First-principles data

Within rev-vdW-DF2, Si2H6* dissociation to 2 SiH3* on Mo(111) (remark: not checked against measurements) is found to have a ΔE_rxn (species adsorbed separately) of -3.29 eV.
the reaction CCCCC* → CCCC* + C* on Si-terminated NbSi2(10-12) was studied in rev-vdW-DF2 (remark: not checked against measurements), where its ΔE_rxn (species adsorbed separately) equals -0.47 eV.
Within optB88-vdW//rev-vdW-DF2, *CH3CC → *CH2CC + *H on CoSi2(111) (Si-terminated) (remark: not checked against measurements) is found to have a ΔE_rxn (species adsorbed separately) of 0.49 eV.
Within rev-vdW-DF2//r2SCAN+rVV10, the reaction O-H* + RuCpEt(CO)2 → O-Ru(C5H5)(CO)2* + C2H6 (RuCpEt(CO)2 = dicarbonyl(cyclopentadienyl)(ethyl)ruthenium) on TiN(111) terminated by a full O overlayer where the next N plane would sit, with one H per three O (0.93 nm² supercell) (remark: not checked against measurements) is found to have a ΔEr for non-interacting reactants going to non-interacting products of -0.80 eV.